Simulation summary

The (111) surface of CoGe2 (space group Fm-3m) (no spin) was studied in PBEsol, where its surface energy equals 1.06 J/m².